DFT results

amorphous In-Ga-Zn oxide (In:Ga:Zn = 1:4:1), O atom (neighbours Ga at 1.84 Å (which has 4 O), Ga at 1.89 Å (5 O), Ga at 2.22 Å (5 O); 3.43 Å from the defect) at an O vacancy (charge 0; the missing O was bonded to 3 Ga; nearest metals Ga at 1.5 Å, Ga at 1.6 Å, Ga at 2.6 Å, Ga at 3.5 Å and Zn at 3.5 Å); r2SCAN (remark: such values missed their lab check; a learned potential made the glass); ¹⁷O QCC (C_Q) 5.09 MHz; quadrupolar asymmetry 0.60